r²SCANh run on La2BiH3 [I4/mcm] finished: crystal density = 7.03 g/cm3, energy relative to competing phases = 53 meV atom⁻¹
r²SCAN+U run on TlFeF4 [P2_1/m] finished: crystal density = 5.79 g/cm3, energy relative to competing phases = 6 meV atom⁻¹
r2SCAN run on NaY(CO3)2 [P-31c] finished: crystal density = 3.20 g/cm3, energy relative to competing phases = 10 meV atom⁻¹, cohesive energy (E_coh) = 6.02 eV per atom
r2SCAN run on BaCu2O2 [I-42d] finished: crystal density = 5.00 g/cm3, energy relative to competing phases = 45 meV atom⁻¹, cohesive energy (E_coh) = 4.55 eV per atom
r2SCAN run on NaNiFeO4 [Pm] finished: crystal density = 4.27 g/cm3, energy relative to competing phases = 31 meV atom⁻¹, cohesive energy (E_coh) = 4.53 eV per atom, DOS at E_F = 0.07 per eV per atom
r²SCAN+D4 run on (C2H6O2Se)(CH4O2Se) [P1] finished: crystal density = 2.30 g/cm3, energy relative to competing phases = 287 meV atom⁻¹
rev-vdW-DF2 run on SnTe [Pnma] finished: crystal density = 6.38 g/cm3, energy relative to competing phases = 26 meV atom⁻¹; vs observed: SnTe (cubic, Fm-3m): density = 6.45 g/cm³
r2SCAN run on Na3NbO4 [P2/c], no spin finished: crystal density = 3.90 g/cm3, cohesive energy (E_coh) = 5.06 eV per atom; vs observed: Na3NbO4 (form A, monoclinic, C2/m): density = 3.84 g/cm³ (X-ray density, Z = 8, X-ray powder diffraction)
r2SCAN run on Ba2ZnB6O12 [R-3] finished: crystal density = 4.13 g/cm3, energy relative to competing phases = 14 meV atom⁻¹, cohesive energy (E_coh) = 6.37 eV per atom
r2SCAN run on Li4Mg3Hg2 [C2/m] finished: crystal density = 4.76 g/cm3, cohesive energy (E_coh) = 1.59 eV per atom, DOS at E_F = 0.30 per eV per atom
r2SCAN run on Ni3HgN [Pm-3m] finished: crystal density = 11.51 g/cm3, energy relative to competing phases = -18 meV atom⁻¹, cohesive energy (E_coh) = 3.87 eV per atom, DOS at E_F = 0.49 per eV per atom
r2SCAN run on Lu2MgCu2Zn [Cmcm] finished: crystal density = 8.64 g/cm3, energy relative to competing phases = 97 meV atom⁻¹, cohesive energy (E_coh) = 3.45 eV per atom, DOS at E_F = 0.62 per eV per atom